Relaxed structures from a DFT study of Si on Ga's site next to interstitial N in GaN (P63mc)

They can include metastable forms, forms that only their symmetry keeps from distorting, and reference structures, such as a clean host or a free molecule. Many lattices were held, and may come from another functional. Learned potentials proposed many of the starting structures, and made any amorphous part.

A supercell with the defect (77 Ga, 79 N and 1 Si atoms, charge +1, net moment 1 μB), relaxed in HSE06:
157
Lattice="11.1438 -2.7574 5.1846 -1.592 -8.2721 10.3692 6.3679 -5.5148 -10.3692" pbc="T T T"
N 8.012 -6.504 -8.433
Ga 6.372 -7.334 -7.771
N 6.363 -7.343 -5.821
N 9.564 -7.348 -5.826
N 12.777 -7.348 -5.823
N 4.721 -4.615 -5.728
Ga 6.37 -9.185 -5.193
Ga 9.559 -9.187 -5.183
Ga 7.959 -6.43 -5.193
Ga 11.159 -6.434 -5.188
Ga 4.766 -6.456 -5.143
N 6.368 -9.196 -3.231
N 9.548 -9.191 -3.23
N 12.729 -9.189 -3.223
N 15.912 -9.163 -3.215
N 4.772 -6.447 -3.202
N 7.942 -6.432 -3.239
N 11.106 -6.43 -3.238
N 3.172 -3.674 -3.2
N 6.364 -3.676 -3.246
Ga 4.783 -10.123 -2.638
Ga 7.961 -10.111 -2.599
Ga 11.138 -10.111 -2.589
Ga 14.315 -10.119 -2.585
Ga 6.363 -7.362 -2.582
Ga 9.528 -7.352 -2.596
Ga 12.667 -7.353 -2.586
Ga 4.775 -4.597 -2.595
Ga 7.947 -4.595 -2.597
Ga 15.689 -7.413 -2.453
N 6.332 -12.847 -0.754
N 4.782 -10.279 -0.642
N 7.953 -10.118 -0.64
N 11.138 -10.112 -0.634
N 14.322 -10.113 -0.631
N 3.195 -7.386 -0.631
N 6.352 -7.399 -0.625
N 9.537 -7.359 -0.64
N 12.716 -7.352 -0.631
N 4.779 -4.604 -0.64
N 7.952 -4.61 -0.642
N 11.133 -4.601 -0.648
N 3.184 -1.83 -0.635
Si 4.883 -12.007 -0.224
Ga 14.325 -11.951 -0.001
Ga 7.968 -11.944 -0.016
Ga 11.145 -11.949 0
Ga 6.36 -9.239 0.019
Ga 9.548 -9.193 0.003
Ga 12.729 -9.192 0.007
Ga 4.776 -6.442 0.002
Ga 7.947 -6.449 0.002
Ga 11.124 -6.436 0.003
Ga 14.287 -6.423 0.047
Ga 3.189 -3.681 -0.004
Ga 6.368 -3.683 -0.001
Ga 9.544 -3.685 -0.009
Ga 1.592 -0.927 -0.013
N 5.196 -12.192 1.425
N 8.049 -11.957 1.935
N 1.569 -6.403 1.949
N 3.202 -3.7 1.949
N 9.579 -14.717 1.955
N 14.341 -11.954 1.959
N 11.179 -11.948 1.953
N 6.349 -9.196 1.971
N 9.543 -9.195 1.957
N 12.736 -9.193 1.961
N 3.13 -9.116 1.954
N 4.781 -6.435 1.957
N 7.964 -6.429 1.957
N 11.138 -6.436 1.957
N 6.38 -3.681 1.955
N 9.558 -3.674 1.953
N 4.317 -11.681 2.306
Ga 6.558 -12.976 2.558
Ga 9.615 -12.88 2.593
Ga 12.755 -12.871 2.591
Ga 7.956 -10.121 2.599
Ga 11.142 -10.111 2.593
Ga 14.323 -10.116 2.602
Ga 9.551 -7.356 2.596
Ga 12.727 -7.357 2.603
Ga 3.155 -7.291 2.591
Ga 6.38 -7.335 2.598
Ga 1.584 -4.571 2.584
Ga 4.792 -4.601 2.594
Ga 7.97 -4.591 2.596
Ga 11.145 -4.599 2.585
Ga 3.23 -1.882 2.591
Ga 6.39 -1.848 2.59
Ga 4.717 -9.875 2.727
N 14.481 -15.543 4.54
N 6.353 -12.858 4.487
N 9.557 -12.868 4.544
N 12.744 -12.871 4.55
N 7.955 -10.106 4.548
N 11.144 -10.112 4.546
N 3.186 -7.335 4.544
N 9.555 -7.347 4.548
N 1.595 -4.578 4.538
N 4.789 -4.585 4.549
N 11.149 -4.588 4.544
N 1.593 -10.111 4.551
N 4.771 -10.047 4.636
N 12.737 -7.358 4.553
N 6.383 -7.331 4.551
N 7.996 -4.554 4.555
Ga 12.764 -14.692 5.194
Ga 14.328 -11.977 5.195
Ga 4.756 -11.933 5.161
Ga 7.955 -11.945 5.174
Ga 11.143 -11.946 5.189
Ga 3.156 -9.16 5.225
Ga 6.388 -9.162 5.221
Ga 9.553 -9.188 5.183
Ga 12.738 -9.199 5.183
Ga 1.597 -6.415 5.165
Ga 4.783 -6.423 5.188
Ga 7.976 -6.409 5.185
Ga 11.147 -6.433 5.186
Ga 6.381 -3.669 5.192
Ga 9.593 -3.641 5.202
N 12.645 -14.696 7.139
N 7.943 -11.949 7.125
N 11.126 -11.941 7.139
N 9.545 -9.184 7.137
N 1.609 -6.426 7.116
N 4.779 -6.432 7.142
N 7.959 -6.426 7.138
N 11.135 -6.41 7.138
N 3.173 -9.185 7.162
N 6.372 -9.182 7.161
Ga 0.025 -7.367 7.669
Ga 9.533 -12.866 7.767
Ga 12.712 -12.854 7.784
Ga 1.589 -10.111 7.786
Ga 4.775 -10.112 7.771
Ga 7.957 -10.113 7.773
Ga 11.136 -10.102 7.768
Ga 3.191 -7.348 7.778
Ga 6.37 -7.346 7.784
Ga 9.551 -7.344 7.77
N 4.778 -10.117 9.728
N 7.957 -10.119 9.725
N 11.15 -10.109 9.723
N 3.178 -7.356 9.729
N 6.367 -7.354 9.736
N 9.552 -7.346 9.724
Ga 11.134 -11.955 10.346
Ga 9.551 -9.19 10.33
Ga 3.193 -9.196 10.368
Ga 6.368 -9.195 10.36
N 11.145 -11.966 12.299
N 6.385 -9.194 12.323
N 9.564 -9.195 12.282
Ga 7.979 -10.107 12.913
